First-principles data

compound  system  functional  remark  change in s-orbital occupation in the atomic sphere relative to the same atom in the defect-free structure
amorphous In-Ga-Zn oxide (In:Ga:Zn = 2:2:1)  In atom (with a share of the trapped electrons; neighbours O at 2.15, 2.17 and 2.36 Å; nearest metal Ga at 2.69 Å; 3.96 Å from the defect) at interstitial H (charge -1; as a hydroxyl; nearest metals Zn at 2.5 Å, Ga at 2.5 Å, In at 2.7 Å, Ga at 2.8 Å and Ga at 2.8 Å)  DFT (r2SCAN)  a learned potential made the glass; metals trap two of the electrons, and in HSE06 such forms are almost never as stable as charge +1  0.21
amorphous InGaZnO4 of low density (4.75 g/cm³)  Ga atom (with a share of the trapped electrons; neighbours O at 1.86, 1.87 and 2.00 Å; nearest metal In at 2.77 Å; 1.63 Å from the defect) at an O vacancy (charge 0; the missing O was bonded to 1 In and 1 Ga; nearest metals In at 1.6 Å, Ga at 1.6 Å, In at 3.2 Å, Zn at 3.6 Å and Ga at 3.8 Å)  DFT (r2SCAN)  a learned potential made the glass  0.07
amorphous Ga2O3  Ga atom (with a share of the trapped electrons; neighbours O at 1.85, 1.92 and 1.97 Å; nearest metal Ga at 2.41 Å; 2.47 Å from the defect) at interstitial H (charge -1; as a hydroxyl; nearest metals Ga at 2.4 Å, Ga at 2.5 Å, Ga at 2.5 Å, Ga at 2.6 Å and Ga at 2.9 Å)  DFT (r2SCAN)  a learned potential made the glass; metals trap two of the electrons, and in HSE06 such forms are almost never as stable as charge +1  0.12
amorphous In-Ga-Zn oxide (In:Ga:Zn = 2:1:2)  In atom (with a share of the trapped electrons; neighbours O at 2.14, 2.28 and 2.50 Å; nearest metal Zn at 2.94 Å; 2.51 Å from the defect) at an O vacancy holding one H (charge -1; as H on metal; the missing O was bonded to 1 In, 1 Ga and 1 Zn; nearest metals Ga at 1.8 Å, Zn at 2.0 Å, In at 2.5 Å, Zn at 3.0 Å and Zn at 3.3 Å)  DFT (r2SCAN)  a learned potential made the glass; it may ionize in a larger cell; metals trap two of the electrons, and in HSE06 such forms are almost never as stable as charge +1; includes a lasting rearrangement of the glass  0.30
amorphous InGaO_x (In/Ga = 1/2)  In atom (with a share of the trapped electrons; neighbours O at 2.14, 2.18, 2.19, 2.22 and 2.38 Å; nearest metal Ga at 2.68 Å; 1.9 Å from the defect) at an O vacancy (charge 0; the missing O was bonded to 2 In and 2 Ga; nearest metals Ga at 1.5 Å, In at 1.9 Å, In at 2.3 Å, Ga at 2.5 Å and Ga at 3.4 Å)  DFT (r2SCAN)  a learned potential made the glass  0.08
amorphous InZnO_x (In/Zn = 1/3)  Zn atom (with a share of the trapped electrons; neighbours O at 1.98, 2.06 and 2.15 Å; nearest metal Zn at 2.44 Å; 1.75 Å from the defect) at an O vacancy holding one H (charge -1; as H on metal; the missing O was bonded to 4 Zn; nearest metals Zn at 1.3 Å, Zn at 1.7 Å, Zn at 1.7 Å, Zn at 2.8 Å and In at 3.3 Å)  DFT (r2SCAN)  a learned potential made the glass; it may ionize in a larger cell; metals trap two of the electrons, and in HSE06 such forms are almost never as stable as charge +1; includes a lasting rearrangement of the glass  0.09
amorphous oxide with a metal composition of In:Ga:Zn = 1:3:6  Ga atom (with a share of the trapped electrons; neighbours O at 1.88, 1.93 and 1.97 Å; nearest metal Zn at 2.97 Å; 1.75 Å from the defect) at an O vacancy (charge 0; the missing O was bonded to 1 In, 1 Ga and 1 Zn; nearest metals Ga at 1.7 Å, In at 1.8 Å, Zn at 2.5 Å, Zn at 3.3 Å and Zn at 3.5 Å)  DFT (r2SCAN)  a learned potential made the glass  0.10
amorphous In-Ga-Zn oxide (In:Ga:Zn = 5:1:3)  In atom (with a share of the trapped electrons; neighbours O at 2.15, 2.18, 2.18 and 2.23 Å; nearest metal Ga at 2.99 Å; 2.12 Å from the defect) at an O vacancy (charge 0; the missing O was bonded to 2 In, 1 Ga and 1 Zn; nearest metals Ga at 1.8 Å, In at 2.1 Å, In at 2.1 Å, Zn at 2.5 Å and Ga at 3.5 Å)  DFT (r2SCAN)  a learned potential made the glass  0.09
amorphous oxide with a metal composition of In:Ga:Zn = 3:2:1  In atom (with a share of the trapped electrons; neighbours O at 2.16, 2.18, 2.20, 2.22 and 2.33 Å; nearest metal Zn at 3.13 Å; 1.8 Å from the defect) at an O vacancy (charge 0; the missing O was bonded to 2 In and 1 Ga; nearest metals In at 1.7 Å, In at 1.8 Å, Ga at 2.4 Å, In at 3.0 Å and Ga at 3.4 Å)  DFT (r2SCAN)  a learned potential made the glass  0.05
In2O3 in the amorphous state  In atom (with a share of the trapped electrons; neighbours O at 2.10, 2.16 and 2.19 Å; nearest metal In at 2.85 Å; 3.41 Å from the defect) at interstitial H (charge -1; as a hydroxyl; nearest metals In at 2.7 Å, In at 2.8 Å, In at 2.9 Å, In at 3.0 Å and In at 3.1 Å)  DFT (r2SCAN)  a learned potential made the glass; it may ionize in a larger cell; metals trap two of the electrons, and in HSE06 such forms are almost never as stable as charge +1  0.16
amorphous oxide with a metal composition of In:Ga:Zn = 1:1:2  Ga atom (with a share of the trapped electrons; neighbours O at 1.85, 1.90 and 1.93 Å; nearest metal Ga at 2.47 Å; 1.4 Å from the defect) at an O vacancy (charge 0; the missing O was bonded to 2 Ga and 1 Zn; nearest metals Ga at 1.4 Å, Ga at 1.4 Å, Zn at 2.1 Å, In at 3.1 Å and Zn at 3.2 Å)  DFT (r2SCAN)  a learned potential made the glass  0.07
amorphous In-Ga-Zn oxide (In:Ga:Zn = 1:4:1)  In atom (with a share of the trapped electrons; neighbours O at 2.09, 2.25, 2.34 and 2.45 Å; nearest metal Ga at 2.61 Å; 1.09 Å from the defect) at an O vacancy (charge 0; the missing O was bonded to 1 In and 2 Ga; nearest metals In at 1.1 Å, Ga at 1.5 Å, Ga at 3.2 Å, Ga at 3.3 Å and Ga at 3.4 Å)  DFT (r2SCAN)  a learned potential made the glass; includes a lasting rearrangement of the glass  0.17
amorphous oxide with a metal composition of In:Ga:Zn = 2:1:3  Zn atom (with a share of the trapped electrons; neighbours O at 1.93, 2.03 and 2.17 Å; nearest metal Zn at 2.41 Å; 2.7 Å from the defect) at interstitial H (charge -1; as a hydroxyl; nearest metals Zn at 2.3 Å, Zn at 2.4 Å, Zn at 2.5 Å, In at 2.5 Å and Zn at 2.7 Å)  DFT (r2SCAN)  a learned potential made the glass; it may ionize in a larger cell; metals trap two of the electrons, and in HSE06 such forms are almost never as stable as charge +1; includes a lasting rearrangement of the glass  0.10
amorphous oxide with a metal composition of In:Ga:Zn = 2:3:1  In atom (with a share of the trapped electrons; neighbours O at 2.08, 2.15 and 2.20 Å; nearest metal Ga at 2.75 Å; 1.77 Å from the defect) at an O vacancy (charge 0; the missing O was bonded to 1 In and 3 Ga; nearest metals In at 1.8 Å, Ga at 2.0 Å, Ga at 2.3 Å, Ga at 2.3 Å and Zn at 3.5 Å)  DFT (r2SCAN)  a learned potential made the glass  0.20
amorphous GaZnO_x (Ga/Zn = 1/1)  Ga atom (with a share of the trapped electrons; neighbours O at 1.89, 2.01 and 2.05 Å; nearest metal Zn at 2.41 Å; 2.92 Å from the defect) at interstitial H (charge -1; as a hydroxyl; nearest metals Ga at 2.4 Å, Zn at 2.4 Å, Ga at 2.7 Å, Ga at 2.8 Å and Ga at 2.8 Å)  DFT (r2SCAN)  a learned potential made the glass; metals trap two of the electrons, and in HSE06 such forms are almost never as stable as charge +1; includes a lasting rearrangement of the glass  0.16
amorphous InZnO_x (In/Zn = 1/1)  In atom (with a share of the trapped electrons; neighbours O at 2.22, 2.33 and 2.38 Å; nearest metal Zn at 3.20 Å; 1.74 Å from the defect) at an O vacancy (charge 0; the missing O was bonded to 2 In and 1 Zn; nearest metals In at 1.7 Å, Zn at 2.0 Å, In at 2.2 Å, In at 3.1 Å and Zn at 3.8 Å)  DFT (r2SCAN)  a learned potential made the glass  0.26
amorphous oxide with a metal composition of In:Ga:Zn = 1:1:4  In atom (with a share of the trapped electrons; neighbours O at 2.10, 2.12, 2.13, 2.28 and 2.44 Å; nearest metal In at 3.20 Å; 2.17 Å from the defect) at an O vacancy (charge 0; the missing O was bonded to 2 In and 2 Zn; nearest metals In at 1.8 Å, In at 2.2 Å, Zn at 2.4 Å, Zn at 3.0 Å and Zn at 3.4 Å)  DFT (r2SCAN)  a learned potential made the glass; it may ionize in a larger cell  0.05
amorphous In-Ga-Zn oxide (In:Ga:Zn = 5:1:6)  Ga atom (with a share of the trapped electrons; neighbours O at 1.96, 1.97 and 1.99 Å; nearest metal Zn at 2.54 Å; 1.52 Å from the defect) at an O vacancy (charge 0; the missing O was bonded to 1 In, 1 Ga and 1 Zn; nearest metals Ga at 1.5 Å, Zn at 1.7 Å, In at 2.4 Å, Zn at 3.2 Å and In at 3.7 Å)  DFT (r2SCAN)  a learned potential made the glass  0.14
amorphous In-Ga-Zn oxide (In:Ga:Zn = 1:3:2)  In atom (with a share of the trapped electrons; neighbours O at 2.23, 2.36 and 2.37 Å; nearest metal Ga at 3.01 Å; 3.85 Å from the defect) at interstitial H (charge -1; as a hydroxyl; nearest metals Ga at 2.4 Å, Ga at 2.5 Å, Ga at 2.5 Å, Ga at 2.7 Å and In at 3.3 Å)  DFT (r2SCAN)  a learned potential made the glass; it may ionize in a larger cell; metals trap two of the electrons, and in HSE06 such forms are almost never as stable as charge +1  0.36
amorphous oxide with a metal composition of In:Ga:Zn = 1:2:1  Ga atom (with a share of the trapped electrons; neighbours O at 1.90, 1.90 and 1.95 Å; nearest metal In at 2.60 Å; 2.38 Å from the defect) at interstitial H (charge -1; as a hydroxyl; nearest metals Ga at 2.4 Å, In at 2.5 Å, Ga at 2.8 Å, Ga at 2.9 Å and In at 3.0 Å)  DFT (r2SCAN)  a learned potential made the glass; it may ionize in a larger cell; metals trap two of the electrons, and in HSE06 such forms are almost never as stable as charge +1; includes a lasting rearrangement of the glass  0.14
amorphous In-Ga oxide (In:Ga = 3:1)  In atom (with a share of the trapped electrons; neighbours O at 2.07, 2.09, 2.09 and 2.31 Å; nearest metal Ga at 2.79 Å; 1.86 Å from the defect) at an O vacancy (charge 0; the missing O was bonded to 3 In and 1 Ga; nearest metals Ga at 1.6 Å, In at 1.9 Å, In at 2.4 Å, In at 2.5 Å and In at 3.7 Å)  DFT (r2SCAN)  a learned potential made the glass  0.05
amorphous InZnO_x (In/Zn = 1/2)  Zn atom (with a share of the trapped electrons; neighbours O at 1.95, 1.96 and 2.07 Å; nearest metal In at 2.58 Å; 3.04 Å from the defect) at interstitial H (charge -1; as a hydroxyl; nearest metals Zn at 2.3 Å, Zn at 2.4 Å, Zn at 2.5 Å, In at 2.8 Å and Zn at 3.0 Å)  DFT (r2SCAN)  a learned potential made the glass; metals trap two of the electrons, and in HSE06 such forms are almost never as stable as charge +1  0.05
amorphous oxide with a metal composition of In:Ga:Zn = 2:1:1  Zn atom (with a share of the trapped electrons; neighbours O at 1.93, 1.95 and 2.13 Å; nearest metal In at 2.64 Å; 1.68 Å from the defect) at an O vacancy (charge 0; the missing O was bonded to 3 In and 1 Zn; nearest metals Zn at 1.7 Å, In at 2.1 Å, In at 2.1 Å, In at 2.6 Å and In at 3.5 Å)  DFT (r2SCAN)  a learned potential made the glass  0.05
amorphous oxide with a metal composition of In:Ga:Zn = 10:1:1  In atom (with a share of the trapped electrons; neighbours O at 2.13, 2.13 and 2.14 Å; nearest metal Zn at 2.92 Å; 2.63 Å from the defect) at an O vacancy holding one H (charge -1; as H on metal; the missing O was bonded to 4 In; nearest metals In at 2.2 Å, In at 2.4 Å, In at 2.5 Å, In at 2.6 Å and In at 2.6 Å)  DFT (r2SCAN)  a learned potential made the glass; it may ionize in a larger cell; metals trap two of the electrons, and in HSE06 such forms are almost never as stable as charge +1  0.19